DFT results

ordered AlSb₀.₅As₀.₅ in No. 115, Ge replacing Al (Ge_Al), alloy with ordered site occupancies
functional: r²SCAN+rVV10
remark: this charge state isn't settled
dNN(Ge–As) at q = 0: 2.59 angstrom
off-center displacement of Ge (charge state 0): 0.07 angstrom